DFT results

Ge(110), with one F on each top Ge atom, etch step (*Ge)GeF3 + Br(g) → *Ge• + GeBrF3(g) (Br• breaking the last Ge-Ge back bond; once the site has reacted with 2 F2), 1.36 nm² cell / r2SCAN+rVV10 / zero-point correction to the activation barrier from the adsorbed state -0.01 eV